When the net deposition reaction MoCl₄ (g) + 2⁄3 Al(CH₃)₃ (g) -> Mo (s) + 2⁄3 AlCl₃ (g) + 2 CH₃Cl (g) is calculated with ωB97M-V with measured sublimation enthalpies (remark: this method missed its lab check), the reaction enthalpy at 298 K is -2.02 eV.
We ran ωB97M-V with measured sublimation enthalpies and rev-vdW-DF2's formation energy of the solid on the reaction Ti(N(CH3)2)4(g) + 2 SiCl4(g) + 2 H2(g) → TiSi2(s) + 4 CH3NCH2(g) + 8 HCl(g) (remark: this method missed its lab check) and found that its reaction enthalpy at 298 K is 9.77 eV.
When the reaction Rh(C2H4)2Cp(g) + 15/2 H2(g) → Rh(s) + 2 C2H4(g) + 5 CH4(g) is calculated with ωB97M(2) with measured sublimation enthalpies (remark: the same calculation in ωB97M-V missed its lab check), the reaction enthalpy at 298 K is -5.05 eV.
When the reaction 2 Ni(CH2CHCH2)2(g) + SiH3CH3(g) → Ni2Si(s) + 7/2 CH3CHCH2(g) + 1/2 CH2CCH2(g) + CH3(g) is calculated with ωB97M(2) with measured sublimation enthalpies and rev-vdW-DF2's formation energy of the solid (remark: the same calculation in ωB97M-V missed its lab check), the reaction enthalpy at 298 K is 0.24 eV.
We ran CCSD(T) with measured sublimation enthalpies and rev-vdW-DF2's formation energy of the solid on the reaction PtCl2(CO)2(g) + 2/3 Si3H8(g) → PtSi(s) + SiCl2(g) + 2 CO(g) + 8/3 H2(g) and found that its reaction enthalpy at 298 K is -1.59 eV.
When the reaction Ru(EtCp)(dmpd)(g) + 38 O3(g) → Ru(s) + 14 CO2(g) + 38 O2(g) + 10 H2O(g) (dmpd: 2,4-dimethylpentadienyl) is calculated with CCSD(T) with measured sublimation enthalpies, the reaction enthalpy at 298 K is -140.37 eV.
When the reaction Co(EtCp)2(g) + AlI3(g) + 5 H2(g) → CoAl(s) + 7 C2H4(g) + 3/2 I2(g) is calculated with ωB97M-V with measured sublimation enthalpies and rev-vdW-DF2's formation energy of the solid (remark: this method missed its lab check), the reaction enthalpy at 298 K is 3.33 eV.
We ran ωB97M-V with measured sublimation enthalpies and rev-vdW-DF2's formation energy of the solid on the reaction 1/2 [Cu(iPr-amd)]2(g) + 3/2 [AlCl3]2(g) + 11/2 H2(g) → CuAl2(s) + AlH2(iPr-amd)(g) + 9 HCl(g) (iPr-amd: N,N'-diisopropylacetamidinate) (remark: this method missed its lab check) and found that its reaction enthalpy at 298 K is 9.72 eV.
When the reaction Ti(CH3)Cl3(g) + 5 Al(CH3)2Cl(g) + 7/2 H2(g) → TiAl(s) + 4 Al(CH3)Cl2(g) + 7 CH4(g) is calculated with CCSD(T) with measured sublimation enthalpies and rev-vdW-DF2's formation energy of the solid, the reaction enthalpy at 298 K is -4.73 eV.
We ran ωB97M-V with measured sublimation enthalpies and rev-vdW-DF2's formation energy of the solid on the reaction 2 Co(acac)3(g) + 9 Al(N(CH3)2)3(g) → Co2Al9(s) + 6 CH3CHCH2(g) + 15 CH3NCH2(g) + 6 C2H4(g) + 12 HCN(g) + 12 CO(g) + 57/2 H2(g) (acac: acetylacetonate) (remark: this method missed its lab check) and found that its reaction enthalpy at 298 K is 57.35 eV.
We ran ωB97M(2) with measured sublimation enthalpies and rev-vdW-DF2's formation energy of the solid on the reaction Ir(acac)3(g) + AlCl3(g) + 12 H2(g) → IrAl(s) + 15/2 C2H4(g) + 3 HCl(g) + 6 H2O(g) (acac: acetylacetonate) (remark: the same calculation in ωB97M-V missed its lab check) and found that its reaction enthalpy at 298 K is 2.14 eV.
We ran ωB97M(2) with measured sublimation enthalpies and rev-vdW-DF2's formation energy of the solid on the reaction Co(Me-amd)2(g) + 2 SiH3CH3(g) → CoSi2(s) + 2 CH3NC(CH3)NCH2(g) + C2H4(g) + 5 H2(g) (Me-amd: N,N'-dimethylacetamidinate) (remark: the same calculation in ωB97M-V missed its lab check) and found that its reaction enthalpy at 298 K is 1.75 eV.
We ran ωB97M(2) with measured sublimation enthalpies and rev-vdW-DF2's formation energy of the solid on the reaction Ta(CH3)3Cl2(g) + 25/2 SiH2Cl2(g) → TaSi2(s) + 15/2 SiHCl3(g) + 3 SiH3CH3(g) + 2 H2(g) + 9/2 HCl(g) (remark: the same calculation in ωB97M-V missed its lab check) and found that its reaction enthalpy at 298 K is -0.34 eV.
When the reaction IrCp(CO)2(g) + 12 H2O(g) → Ir(s) + 7 CO2(g) + 29/2 H2(g) is calculated with CCSD(T) with measured sublimation enthalpies, the reaction enthalpy at 298 K is 3.81 eV.
When the reaction Mo(CO)6(g) + 2 SiH3CH3(g) → MoSi2(s) + 6 CO(g) + 2 H2(g) + 2 CH4(g) is calculated with CCSD(T) with measured sublimation enthalpies and rev-vdW-DF2's formation energy of the solid, the reaction enthalpy at 298 K is 0.20 eV.
When the reaction NiCp(NO)(g) + AlI3(g) + 9/2 H2(g) → NiAl(s) + CpH(g) + NH3(g) + H2O(g) + 3 HI(g) is calculated with ωB97M-V with measured sublimation enthalpies and rev-vdW-DF2's formation energy of the solid (remark: this method missed its lab check), the reaction enthalpy at 298 K is -3.12 eV.